Simulation summary

According to DFT-PBEsol, rhombohedral VInMg2O6 in R3, rhombohedral has an elastic constant C13 of 73.81 GPa, an elastic constant C33 of 210.9 GPa, an elastic constant C44 of 58.16 GPa, a polycrystalline Poisson's ratio ν (Hill average) of 0.293, a v_L (polycrystal) of 6.893 km/s and a shear sound speed (polycrystalline) of 3.731 km/s.
At the DFT (r2SCAN) level, Mn3Fe2Ni in P3m1 shows an elastic constant C13 of 32.14 GPa, an elastic constant C33 of 267.2 GPa, an elastic constant C44 of 38.06 GPa, a maximum spin magnetic moment on a single atom of 3.742 μ_B, a polycrystalline Poisson's ratio ν (Hill average) of 0.331 and a v_L (polycrystal) of 4.691 km/s.
At the AM05 level, rhombohedral ScRbTe2 in R-3m, rhombohedral shows an elastic constant C13 of 18.37 GPa, an elastic constant C33 of 56.40 GPa, an elastic constant C44 of 19.61 GPa, a polycrystalline Poisson's ratio ν (Hill average) of 0.249, a v_L (polycrystal) of 3.375 km/s and a shear sound speed (polycrystalline) of 1.951 km/s.
According to DFT (r2SCAN), tetragonal InV2Hf in P4/mmm, tetragonal (lattice fixed to that of HfZr2In) has an elastic constant C13 of 19.40 GPa, an elastic constant C33 of 67.98 GPa, an elastic constant C44 of 43.30 GPa, a maximum spin magnetic moment on a single atom of 2.185 μ_B, a polycrystalline Poisson's ratio ν (Hill average) of 0.151 and a v_L (polycrystal) of 3.427 km/s.
At the DFT (LDA) level, tetragonal ReTa2 in I4/mmm, tetragonal shows an elastic constant C13 of 193.2 GPa, an elastic constant C33 of 436.5 GPa, an elastic constant C44 of 135.9 GPa, a polycrystalline Poisson's ratio ν (Hill average) of 0.296, a v_L (polycrystal) of 4.974 km/s and a shear sound speed (polycrystalline) of 2.676 km/s.
According to DFT-PBEsol, B6Sb in R-3m has an elastic constant C13 of 52.66 GPa, an elastic constant C33 of 306.8 GPa, an elastic constant C44 of 133.0 GPa, a polycrystalline Poisson's ratio ν (Hill average) of 0.178, a v_L (polycrystal) of 8.985 km/s and a shear sound speed (polycrystalline) of 5.621 km/s.
According to DFT (r2SCAN), trigonal Pd3Mn2Ge in P-3m1, trigonal (6 GPa) has an elastic constant C13 of 119.3 GPa, an elastic constant C33 of 294.6 GPa, an elastic constant C44 of 28.82 GPa, a maximum spin magnetic moment on a single atom of 4.190 μ_B, a polycrystalline Poisson's ratio ν (Hill average) of 0.413 and a v_L (polycrystal) of 4.781 km/s.
At the DFT (r2SCAN) level, KIrS2 in P-3m1 shows an elastic constant C13 of 39.16 GPa, an elastic constant C33 of 116.0 GPa, an elastic constant C44 of 33.79 GPa, a polycrystalline Poisson's ratio ν (Hill average) of 0.265, a v_L (polycrystal) of 4.764 km/s and a shear sound speed (polycrystalline) of 2.692 km/s.